formula & symmetry & case & functional & remark & Hf 4f binding energy minus that of hafnium substituting for germanium in charge state 0 [eV] & initial-state term of ΔE$_{B}$(Hf 4f) (reference: Hf on the Ge site, defect charge 0) [eV] & Hf 4f XPS shift due to final-state effects (referenced to hafnium substituting for germanium in the 0 charge state) [eV] \\
\hline
α-quartz germania & P3$_{1}$21, trigonal & P-for-Ge substitution neighboring a Hf-for-Ge substitution, charge +1, atom: Hf with 4 O at 1.92 to 2.01 Å, part of the defect & r²SCAN ΔSCF & such values missed their lab check, which had only other elements; the frozen core may make Hf's shifts 10 to 20% too large & 1.00 & 0.97 & 0.03 \\